First-principles data

formula; space group; case; method; remark; result
Ti5Ru4Al; P4/mmm, no. 123; (101) slab, 12.0 Å thick layer; DFT (PBEsol); -; density of states within about 0.2 eV of the Fermi energy 0.610 states/eV per atom
CoTeBr; Pmmn, no. 59; nanosheet, number of layers: 2; hybrid DFT (HSE06); -; "density of states within about 0.2 eV of the Fermi energy 0.234 states/eV per atom; spin polarisation in the vicinity of the Fermi level 8.94 %; largest atomic spin magnetic moment 0.819 Bohr magnetons"
Mg4ZnGa; P4/mmm, no. 123; (110) slab, 11.5 Å thick layer; rMS-RPBEl; doubtful; density of states within about 0.2 eV of the Fermi energy 0.464 states/eV per atom
Ca2Mn2P2N; C2/m, no. 12; (010) slab, 7.4 Å thick layer; DFT (PBEsol); -; "density of states within about 0.2 eV of the Fermi energy 0.589 states/eV per atom; spin polarisation in the vicinity of the Fermi level 14.14 %; largest atomic spin magnetic moment 1.542 Bohr magnetons"